First-principles data

Within HSE06, Zn at the Fe position in WFeCo2 in P4/mmm (sublattice concentration 1/8) is found to have an energy of substitution of -0.3 eV. Within MACE-MPA-0 (machine-learned potential), Co substituting for Ir in BaIrNiCu in R3m (1 in 8) is found to have an energy of substitution of 0.8 eV. Sc substituting for Zr in ZrTe5 in Cmcm (1 in 6) was studied in vdW-DF-C09 (remark: doubtful: it includes the strain energy of another functional's geometry), where its energy of substitution equals 0.0 eV. Br at the Ge position in pyrite-type GeN2 in Pa-3 (sublattice concentration 1/8) was studied in HSE06 (remark: doubtful: it includes the strain energy of another functional's geometry), where its energy of substitution equals 9.4 eV. Al substituting for Zn (site 4 of 7) in MgZn7S5Te3 in Cm (1 in 14) was studied in LDA, where its energy of substitution equals 0.7 eV. Te substituting for Se (next to 2 Ba, 1 Ca and 3 Sr) in BaSr2CaSe4 in P2/m (1 in 16) was studied in N12 (remark: doubtful: it includes the strain energy of another functional's geometry), where its energy of substitution equals 0.9 eV. Within LDA, Al at the Sn position in NiCuSn2 in P-3m1 (sublattice concentration 1/18) (remark: doubtful: it includes the strain energy of another functional's geometry) is found to have an energy of substitution of -0.1 eV. Within PBEsol, Gd at the Mo position in scheelite-type strontium molybdate (sublattice concentration 1/4) is found to have an energy of substitution of 4.9 eV. Within SOGGA, C at the O position (next to 1 Cu) in distrontium cuprate in Immm (sublattice concentration 1/15) (remark: doubtful: it includes the strain energy of another functional's geometry) is found to have an energy of substitution of 7.9 eV. Au at the Nb position (12-fold site) in Nb5Se4 in I4/m (sublattice concentration 1/15) was studied in PBEsol, where its energy of substitution equals 0.8 eV. Rh at the Nb position in β-diniobium carbide (sublattice concentration 1/18) was studied in LDA (remark: doubtful: it includes the strain energy of another functional's geometry), where its energy of substitution equals 1.0 eV. Sn at the vanadium position in VW2B2 in P4/mbm (sublattice concentration 1/6) was studied in HSE06, where its energy of substitution equals 4.9 eV. C at the O position in MgY3O in C2/m (sublattice concentration 1/7) was studied in HSE06, where its energy of substitution equals 4.2 eV. Au at the Pd position (10-fold site) in Ca2Pd6Sb in C2/m (sublattice concentration 1/24) was studied in r2SCAN, where its energy of substitution equals 0.1 eV. Pb at the Sn position in ZnSnAsSb in Cc (sublattice concentration 1/8) was studied in HSE06, where its energy of substitution equals 0.5 eV. Within AM05, Pb at the In position (site 5 of 7) in In7P6Sb in Cm (sublattice concentration 1/21) (remark: doubtful: it includes the strain energy of another functional's geometry) is found to have an energy of substitution of 1.2 eV. Within PBEsol, W at the Nb position in HfNb2C3 in P-3m1 (sublattice concentration 1/8) is found to have an energy of substitution of 1.4 eV. Within PBEsol, Rb substituting for K (site 2 of 3) in K3WO3F3 in R3 (1 in 12) is found to have an energy of substitution of 0.2 eV. Within HSE06, H substituting for O (next to 2 Cd, 1 Ga and 1 In) in CdInGaO4 in Cm (1 in 16) (remark: doubtful: it includes the strain energy of another functional's geometry) is found to have an energy of substitution of 3.5 eV. Within r2SCAN+D3(BJ), As at the Se position (site 4 of 4) in TaW3S4Se4 in Cm (sublattice concentration 1/8) is found to have an energy of substitution of 1.8 eV. Within HSE06, K substituting for Sr (13-fold site) in BaSr3Zn2 in P4mm (1 in 12) is found to have an energy of substitution of 0.8 eV. Sn at the vanadium position in Ti3VC2N2 in P4/mmm (sublattice concentration 1/4) was studied in r2SCAN+SOC, where its energy of substitution equals 5.5 eV. As substituting for Ir in Ir in I4/mmm (1 in 36) was studied in r2SCAN+SOC, where its energy of substitution equals 1.5 eV. Se at the Te position (next to 3 Ge and 3 Sc) in a sheet of ScGeTe3 (sublattice concentration 1/12) was studied in PET-OMAD-S (machine-learned potential), where its energy of substitution equals -0.6 eV. Within SevenNet-l3i5 (machine-learned potential), Ti at the Pd position in TaPd in P4/nmm (sublattice concentration 1/16) is found to have an energy of substitution of 0.7 eV. Within r2SCAN+rVV10, Hg substituting for B in BaB2VO6 in R-3 (1 in 8) is found to have an energy of substitution of 7.4 eV. Within r2SCAN, Sb at the Si position in Mn5Si3-type Y5Si3 (sublattice concentration 1/12) is found to have an energy of substitution of -0.8 eV. Fe substituting for Pt in Cs2PtH4 in P42/mnm (1 in 4) was studied in PET-OMat-S+D3(BJ) (machine-learned potential), where its energy of substitution equals 2.7 eV. Within HSE06, O at the N position (next to 3 Hf and 3 Mo) in HfZrMoN3 in P63mc (sublattice concentration 1/24) is found to have an energy of substitution of -1.5 eV. Within PET-OMat-S (machine-learned potential), Zn at the Al position (3-fold site) in π-phase Mg3FeAl9Si5 (sublattice concentration 1/18) is found to have an energy of substitution of 0.4 eV. Sn at the Al position in Ga5AlAs2Sb4 in Pm (sublattice concentration 1/4) was studied in LDA (remark: doubtful: it includes the strain energy of another functional's geometry), where its energy of substitution equals 0.9 eV. P at the Te position in Cu2ZnSnSe3Te in Cm (sublattice concentration 1/4) was studied in r2SCAN, where its energy of substitution equals 0.4 eV.